Crystal  Space group  Case  Method  Result  observed
SrPbHf$_{2}$O$_{6}$  Pmm2  under biaxial strain of +3% in the (001) plane, other dimensions fixed  GGA-PBE  avg. NN distance r$_{NN}$ 2.201 angstrom; shortest bond length from Sr to its first coordination sphere 2.790 angstrom; longest Sr bond length in the first coordination shell 3.189 angstrom  -
HfTi$_{5}$N$_{6}$  P$\bar{3}$1m  lattice fixed to that of HfMo$_{5}$N$_{6}$  GGA-PBE  avg. NN distance r$_{NN}$ 2.180 angstrom; ⟨d⟩ from the Ti site to its 6 NNs 2.190 angstrom  -
Hg2STe  P4/mmm  on the lattice of Eu2STe  GGA-PBE  avg. NN distance r$_{NN}$ 3.109 angstrom; ⟨d⟩ from the Hg site to its 6 NNs 3.111 angstrom  -
Sr$_{2}$ZrPbO$_{6}$  Fm$\bar{3}$m  lattice fixed to that of Ba$_{2}$ZrPbO$_{6}$  GGA-PBEsol  avg. NN distance r$_{NN}$ 2.262 angstrom; ⟨d⟩ from the Sr site to its 12 NNs 2.985 angstrom  -
niobium dioxide  Pnma  lattice fixed to that of VO$_{2}$  GGA-PBEsol  avg. NN distance r$_{NN}$ 1.871 angstrom; ⟨d⟩ from the Nb site to its 5 NNs 1.986 angstrom  -
Ba2RuSnO6  I4/mmm  on the lattice of Sr2RuSnO6  GGA-PBE  avg. NN distance r$_{NN}$ 2.166 angstrom; ⟨d⟩ from the Ba site to its 8 NNs 2.853 angstrom  -
cobalt dichloride  -  atomically thin sheet, +1% in-plane uniaxial strain perpendicular to the shortest lattice vector  GGA-PBE  avg. NN distance r$_{NN}$ 2.439 angstrom; thickness between the outermost atoms 2.644 angstrom; shortest bond length from Cl to its first coordination sphere 2.439 angstrom; longest Cl bond length in the first coordination shell 2.455 angstrom; in-plane strain perpendicular to the loading direction -0.339 %  -
zincblende cadmium selenide  F$\bar{4}$3m  -  GGA-PBEsol  avg. NN distance r$_{NN}$ 2.631 angstrom; a-axis lattice constant 6.076 angstrom; ⟨d⟩ from the Cd site to its 4 NNs 2.631 angstrom  a = 6.05 Å (β (cubic))
B2 ruthenium monosilicide  -  lattice fixed to that of RuAl  GGA-PBEsol  avg. NN distance r$_{NN}$ 2.576 angstrom; ⟨d⟩ from the Si site to its 8 NNs 2.576 angstrom  -
bixbyite In2O3  Ia-3  -3% biaxial strain in the (001) plane, other dimensions held  r²SCAN  avg. NN distance r$_{NN}$ 2.100 angstrom; shortest bond length from In to its first coordination sphere 2.093 angstrom; longest In bond length in the first coordination shell 2.209 angstrom  -
titanium orthosilicate  Cmmm  lattice fixed to that of SnSiO$_{4}$  GGA-PBEsol  avg. NN distance r$_{NN}$ 1.875 angstrom; ⟨d⟩ from the Ti site to its 6 NNs 1.993 angstrom  -
CoPdBr$_{4}$  -  atomically thin sheet  GGA-PBEsol  avg. NN distance r$_{NN}$ 2.526 angstrom; thickness between the outermost atoms 2.860 angstrom; a-axis lattice constant 3.679 angstrom; b 6.434 angstrom; ⟨d⟩ from the Pd site to its 6 NNs 2.599 angstrom  -
Ni4N  Pm-3m  +1% biaxial strain in the (110) plane, other dimensions held  GGA-PBEsol  avg. NN distance r$_{NN}$ 2.000 angstrom; shortest bond length from Ni to its first coordination sphere 1.848 angstrom; longest Ni bond length in the first coordination shell 2.626 angstrom  -
Co2Au2In3Al3  Pm  +2.4% biaxial strain in the (001) plane, other dimensions held  GGA-PBE  avg. NN distance r$_{NN}$ 2.588 angstrom; shortest bond length from Al to its first coordination sphere 2.406 angstrom; longest Al bond length in the first coordination shell 3.037 angstrom  -
CsInCl$_{2}$  Cmcm  lattice fixed to that of CsAgCl$_{2}$  GGA-PBE  avg. NN distance r$_{NN}$ 2.942 angstrom; ⟨d⟩ from the In site to its 5 NNs 2.953 angstrom  -
SrHg$_{2}$Si$_{2}$  Imm2  under biaxial strain of +2.4% in the (001) plane, other dimensions fixed  GGA-PBE  avg. NN distance r$_{NN}$ 2.744 angstrom; shortest bond length from Si to its first coordination sphere 2.476 angstrom; longest Si bond length in the first coordination shell 2.820 angstrom  -
CoPd$_{3}$Si$_{4}$  Pm  lattice fixed to that of CoNi$_{3}$Si$_{4}$  GGA-PBE  avg. NN distance r$_{NN}$ 2.273 angstrom; ⟨d⟩ from the Pd site to its 10 NNs 2.515 angstrom  -
Nb5C2N3  Immm  +2.4% biaxial strain in the (001) plane, other dimensions held  GGA-PBE  avg. NN distance r$_{NN}$ 2.229 angstrom; shortest bond length from N to its first coordination sphere 2.251 angstrom; longest N bond length in the first coordination shell 2.319 angstrom  -
HZO  P2$_{1}$/m  +6.75% shear deformation between [100] and [010]  GGA-PBE  avg. NN distance r$_{NN}$ 2.056 angstrom; shortest bond length from O to its first coordination sphere 2.038 angstrom; longest O bond length in the first coordination shell 2.088 angstrom  -
TiPt3Si4  Pm  +3% biaxial strain in the (001) plane, other dimensions held  GGA-PBE  avg. NN distance r$_{NN}$ 2.490 angstrom; shortest bond length from Pt to its first coordination sphere 2.445 angstrom; longest Pt bond length in the first coordination shell 3.145 angstrom  -
tin tetrafluoride  I4/mmm  under biaxial strain of +1.6% in the (001) plane, other dimensions fixed  r2SCAN+D3(BJ)  avg. NN distance r$_{NN}$ 1.965 angstrom; longest F bond length in the first coordination shell 2.069 angstrom  -
K$_{3}$AgCr$_{2}$O$_{8}$  P$\bar{3}$m1  lattice fixed to that of K$_{3}$NaCr$_{2}$O$_{8}$  GGA-PBE  avg. NN distance r$_{NN}$ 1.941 angstrom; ⟨d⟩ from the Ag site to its 6 NNs 2.413 angstrom  -
FeAg  P4/mmm  on the lattice of FePt  GGA-PBE  avg. NN distance r$_{NN}$ 2.695 angstrom; ⟨d⟩ from the Ag site to its 12 NNs 2.705 angstrom  -
Ru$_{4}$Cu$_{3}$Al$_{3}$  C2/m  under biaxial strain of +3% in the (001) plane, other dimensions fixed  r²SCAN  avg. NN distance r$_{NN}$ 2.557 angstrom; shortest bond length from Al to its first coordination sphere 2.557 angstrom; longest Al bond length in the first coordination shell 3.098 angstrom  -